LaF3(0001), reaction La* + 3 F* + 3 Htfac(g) → La vacancy + La(tfac)3(g) + 3 HF(g) (tfac = trifluoroacetylacetonate) at a top La atom (originally bonded to 9 F), 1.33 nm² cell by HSE06-D3(BJ)//r²SCAN+rVV10 (remark: r2SCAN+rVV10 missed its lab check on which materials etch) → overall reaction energy per atom removed 4.83 eV
zinc-blende GaAs in F-43m, B on Ga's site next to Ga on As's site, charge +1, spin 1/2, about Cs symmetry, nucleus: Ga with 4 As at 2.45 to 2.47 Å, 6.24 Å from the atom with the most spin, mean of 2 alike by HSE06 (remark: probably depends on the cell's size; the isotropic part lacks core polarization) → gallium-69 contact hyperfine constant 14.6 MHz, dipolar hyperfine coupling T(⁶⁹Ga) (A∥ = A_iso + 2T) 6.39 MHz